Q: What does DFT-r2SCAN give for SiGe (Pmma) (+4.5% biaxial strain in the (010) plane, other dimensions held)?
A: The average nearest-neighbor distance is 2.452 Å, the shortest center-to-vertex distance in the Si coordination polyhedron is 2.452 Å and the longest Si bond length in the first coordination shell is 2.462 Å.

Task: estimate the DSH result for orthorhombic tungsten oxide WO3 (No. 60).
Answer: calculated Eg^dir 3.610 eV
When WO3 (P21/c) is measured, the smallest direct gap is 3.5 eV (direct optical gap, photoelectrochemical).

Q: What does r2SCAN+D3(BJ) give for 1T-TaS2 (+2.4% [11-20] uniaxial strain)?
A: The mean strain normal to the load axis is -0.481 %.

Q: What does DFT-PBEsol give for monoclinic ZnGe2O5 (No. 15)?
A: The static dielectric constant κ is 11.3.

Q: What does rev-vdW-DF2 give for ZrTiS4 (P-3m1)?
A: The calculated energy gap is 0.20 eV.

Q: What does DD-RSH-CAM give for rhombohedral sodium magnesium antimonide NaMg4Sb3 (No. 166)?
A: The calculated energy gap is 1.23 eV.

Q: What does DFT-r2SCAN give for orthorhombic RbKAu2SeS (No. 38) ((001)-plane biaxial strain: +1%, cell clamped out of plane)?
A: The average nearest-neighbor distance is 2.695 Å, the shortest center-to-vertex distance in the S coordination polyhedron is 2.319 Å and the longest S bond length in the first coordination shell is 2.319 Å.

Q: What does rSCAN give for cubic MgTiPd2 intermetallic (No. 225)?
A: The ΔHf is -0.63 eV atom⁻¹.

Q: What does MS-B86bl give for tetragonal hafnium iron nickel silicide HfFeNiSi2 (No. 119) (-0.8% [001] uniaxial strain)?
A: The calculated energy gap is 0.00 eV.

Task: estimate the DFT (LDA) result for orthorhombic CoMo3 intermetallic (No. 71) (-0.5% [001] uniaxial strain).
Answer: calculated energy gap 0.00 eV

Task: estimate the DFT-HSE06 result for monoclinic strontium calcium oxide SrCa5O6 (No. 12).
Answer: calculated Eg^dir 5.490 eV and hole effective mass mh* harmonically averaged over directions 0.851 m0

Task: estimate the HISS result for cubic Rh3Ir intermetallic (No. 221) (remark: without LO-TO splitting).
Answer: highest-frequency Γ mode without LO–TO splitting 243 cm-1

Task: estimate the SCAN result for tetragonal Hg3SnSeTe3 (No. 123) (remark: doubtful: it includes the strain energy of another functional's geometry).
Answer: ΔHf -0.06 eV atom⁻¹

Q: What does OFR2 give for tetragonal iron nickel zinc nitride FeNi2ZnN (No. 123)?
A: The calculated energy gap is 0.00 eV.

Task: estimate the DFT-r2SCAN result for rhombohedral Mo2CrMn3 intermetallic (No. 166).
Answer: atomic volume 12.3 A^3/atom

Task: estimate the DFT-r2SCAN result for LaRu2Si2N (I4/mmm).
Answer: ΔHf -1.03 eV atom⁻¹

Task: estimate the DFT-HSE06 result for orthorhombic Be2Hg2STe3 (No. 25) ((001)-plane biaxial strain: -3%, cell clamped out of plane) (remark: without LO-TO splitting).
Answer: highest-frequency Γ mode without LO–TO splitting 530 cm-1

Q: What does EAM (force field) give for rhombohedral Au5Pb intermetallic (No. 155)?
A: The elastic stiffness c44 is 14.75 GPa, the Voigt-Reuss-Hill Poisson ratio ν_VRH is 0.471, the longitudinal sound velocity vl (polycrystalline) is 2.711 km s⁻¹, the aggregate shear-wave velocity VS is 0.633 km s⁻¹ and the θD^el is 80.56 K.

Q: What does SG4 give for rhombohedral In2Ga3As4Sb (No. 160)?
A: The atomic volume is 25.9 A^3/atom.

Task: estimate the DFT (LDA) result for orthorhombic Mg2ZrIn5 intermetallic (No. 21).
Answer: D(E) averaged from about 0.4 eV below to about 0.4 eV above EF 0.500 states/eV per atom

Task: estimate the PET-OMat-S+D3(BJ) (machine-learned potential) result for rhombohedral Bi3SbSe2Te4 (No. 160) (+0.75% [1-100] uniaxial strain) (remark: without LO-TO splitting).
Answer: highest-frequency Γ mode without LO–TO splitting 167 cm-1

Task: estimate the DFT-HSE06 result for orthorhombic nickel boride NiB (No. 63) ([010], [100] shear strain component = +4.5%).
Answer: calculated energy gap 0.00 eV
Measurements on unstrained NiB (Cmcm) find a band gap of 0 eV (metallic, no gap).

Q: What does DFT-r2SCAN give for tetragonal Si5CGe4 (No. 119) (pressurized to 3 GPa)?
A: The volume change is -2.872 %.

Q: What does DFT-HSE06 give for orthorhombic VGa intermetallic (No. 63)?
A: The ΔHf is -0.21 eV atom⁻¹.